DFT results

Within MACE-MPA-0 (machine-learned potential), ZrSnPtSe4S2 in Cm (remark: doubtful: it includes the strain energy of another functional's geometry) is found to have an energy of mixing from ZrSnPtS6 and ZrSnPtSe6 in the Cm structure of -5.956 meV/atom.